Task: estimate the DFT-PBEsol result for the Mg_Al substitution in the Mo(110)/amorphous Al2O3/Mo(110) sandwich containing 6.2 extra O per nm² (2.5 Å from the outermost electrode plane at interface 1, site bonded to 5 O, 8.9×10¹³ cm⁻²) (remark: one site in one model; not checked against measurements).
Answer: formation energy at the electrode's Fermi level (against hcp Mg and fcc Al) 0.39 eV

Task: estimate the r2SCAN ΔSCF on r2SCAN+rVV10 geometries result for an F atom (bonded to Si of the surface) of reacted XeF2 (split into Xe (with no bond to the surface), CH3F (with CH3 from the slab, with no bond to the surface) and F (on Si)) on CH3-terminated amorphous SiO2 (4.1 Si-CH3 nm⁻²) (surface coverage 0.69 nm⁻²) (remark: its lab check passed, but had no case like this; one small patch, and a learned potential made the glass; other products may be lower).
Answer: F 1s core-electron binding energy (CEBE) from the adsorbate-free substrate's vacuum level on a scale anchored to one measured line 691.61 eV

Q: What does harmonic transition-state theory on r2SCAN+rVV10//rev-vdW-DF2 give for N(CH3)2* → CH3NCH2* + H* on Al/Co-terminated CoAl(110) (remark: the same calculation in rev-vdW-DF2 missed its lab check on barriers; the slab's lower magnetic state isn't used)?
A: The lg(k_fwd/s⁻¹) at 200 °C is 11.1, the lg(k_fwd/s⁻¹) at 300 °C is 11.5, the lg(k_fwd/s⁻¹) at 400 °C is 11.8 and the log10 of the reverse rate coefficient in s⁻¹ per surface site at 300 °C, for unit coverages of the reacting species is 1.5.

Task: estimate the BEEF-vdW on rescaled rev-vdW-DF2 geometries result for atomic O on the ferromagnetic Ni(111) surface (2.1 O atoms/nm², most stable site) (remark: the same calculation in rev-vdW-DF2 missed its lab check on pure metals).
Answer: energy of adsorption per O atom from H2O gas with release of H2 gas (negative for an exothermic process) 0.11 eV

Q: What does rev-vdW-DF2 give for the decomposition of NH2* to NH* + H* over silicon-terminated tetragonal MoSi2(112) with preadsorbed nitrogen (9.7 atoms/nm²) (surface cell area 1.24 nm²) (remark: this method missed its lab check on clean surfaces' barriers; the surface itself rearranges; the layer rearranges into a lower form than its reference; the layer has a lower arrangement that the search missed; the barrier may be too high, as the path starts above the reactants' lowest state; may include a further rebuilding of the surface; the barrier may be too low, as DFT didn't follow the whole path)?
A: The transition-state energy relative to the separately adsorbed products is 2.40 eV.

Q: What does binary-encounter-Bethe (BEB) theory on Hartree-Fock orbitals with an ωB97M-V threshold give for gaseous NbF2Cl (name: chlorodifluoroniobium) (remark: not checked against measurements; Hartree-Fock's electronic state may differ from DFT's)?
A: The maximum total electron ionization cross section σ_max is 8.86 Å² and the electron energy at the ionization cross section maximum is 88 eV.

Q: What does r2SCAN on PBEsol geometries give for randomly distributed substitutional Si on Co sites in CoSi (space group #198) (12% of Co sites, equivalent to 6.2 per 100 total lattice sites) (remark: not fully relaxed)?
A: The density of states at the Fermi level is 0.42 states/(eV atom).

Task: estimate the r2SCAN+rVV10 result for an unsupported (110) nanosheet comprising 8 cationic layers of m-ZrO2 (P21/c) (HCl coverage of 1 per 39 Å² on each side) (remark: not checked against measurements).
Answer: average Bader charge per cation in cation layer 1 from each surface, both sides averaged 2.62 e, average Bader charge per cation in cation layer 2 from each surface, both sides averaged 2.68 e, average Bader charge per cation in cation layer 3 from each surface, both sides averaged 2.67 e and average Bader charge per cation in cation layer 4 from each surface, both sides averaged 2.67 e

Task: estimate the ωB97M-V//ωB97X-D3(BJ) result for gaseous Te(tBu)2 (name: bis(tert-butyl)tellurium) (remark: not checked against measurements).
Answer: vertical IE 7.36 eV, adiabatic ionization energy (AIE) 7.28 eV and adiabatic electron affinity for forming the anion as weakly bound fragments 0.10 eV

Q: What does HSE06 on r2SCAN+rVV10 geometries give for N substituting for O at the 180° domain wall on (010) in ferroelectric orthorhombic (Pca2_1) Hf0.5Zr0.5O2 (Pbca-like wall with tetragonal mode reversed and polar layers in registry, layered cation order along c, q = -1, defect at (0.25, 0.25, 0.25) in the nonpolar parent cell, 4-fold coordinated O site, one defect per 53 Å² of wall, wall motion with O passing through the cation plane) (remark: not checked against measurements)?
A: The intrinsic domain-wall motion barrier (no defect) for the same wall area is 0.849 eV.

Task: estimate the a mean-field microkinetic model on rev-vdW-DF2 (worse than guessing on published processes) result for thermal atomic layer deposition of NiAl from Ni(CH2CHCH2)2, followed by AlI3 and then H2, on the mixed Al/Ni-terminated NiAl(110) surface (doses: 10 Pa for 2 s then 100 Pa for 10 s then 100 Pa for 10 s, with 5 s purges) (remark: this model missed its lab check; growth from the precursor alone may be false; the model has no sink for the precursor's carbon, so any that stays limits growth; rests on which adsorbates are assumed to crowd each other; the precursor may go on decomposing, so the real window may end far lower; the film may be impure).
Answer: ALD window lower temperature limit, 50–400 °C scan 375 °C

Q: What does r2SCAN+rVV10 give for one NO molecule in hydrogenated amorphous silicon nitride (a-SiN:H, 20 at.% H, Si44N62H26 supercell) (static geometry at the minimum-energy site of one simulation cell, centre 2.97 Å from the closest atom of the guest-free glass, closest contact N···H = 2.44 Å) (remark: the glass is a bond-switching model; the search can miss sites where the gas takes an electron or reacts; a lower site may be missing)?
A: The guest harm. vib. freq. (highest, glass fixed) is 1970 cm⁻¹, the rigid-host harmonic frequency ω of guest mode 2 (in descending order of frequency) is 120 cm⁻¹, the 3rd highest harmonic vibrational wavenumber of the guest in the rigid glass is 60 cm⁻¹, the guest harm. vib. freq. (4th highest, glass fixed) is 50 cm⁻¹, the guest harm. vib. freq. (5th highest, glass fixed) is 40 cm⁻¹ and the guest harm. vib. freq. (6th highest, glass fixed) is 30 cm⁻¹.

Task: estimate the BEEF-vdW on rev-vdW-DF2 geometries result for an ordered monolayer of the phosphonic acid C10H6F17O3P (R-PO(OH)2 → RPO3H* + ½ H2, R = 1H,1H,2H,2H-perfluorodecyl) on bare Au(111) substrate (remark: this kind of calculation missed its lab check; without the herringbone reconstruction).
Answer: SAM packing density with the lowest energy per adsorbate (2.29 vs 2.75 vs 3.43) 2.75 molecules/nm²

Q: What does PBE0-D3(BJ)//ωB97X-D3(BJ) give for the gas-phase dissociative ionization e⁻ + HfCp2(OMe) → HfCp2 + OCH3⁺ (rearranged) + 2 e⁻ (remark: not checked against measurements; a ground state's spin is unsure)?
A: The 0 K thermochemical threshold energy is 12.19 eV.

Task: estimate the LAK + Boltzmann transport with a constant mean free path result for Rh2LaB2C (space group #139) (r2SCAN lattice parameters and atomic positions) (remark: the same calculation in r2SCAN missed its lab check).
Answer: apparent carrier concentration from the magnitude of the mean Hall coefficient at 295 K 3.30 ×10²² cm⁻³ and μH(295 K) per nm of mean free path 1.27 cm²/Vs

Task: estimate the PBE0-D3(BJ) result for gaseous Zr(NMe2)4(PMe3).
Answer: magnitude of the dipole moment 3.66 D, energy of the highest-lying occupied molecular orbital -5.10 eV, calculated HOMO/LUMO gap, ΔEH-L 4.73 eV, zero-point vibrational energy (ZPVE) 1150.6 kJ/mol, absolute entropy at 298 K (standard state) 762 J/(mol K) and harmonic vibrational frequency of the most intense IR band 2947 cm⁻¹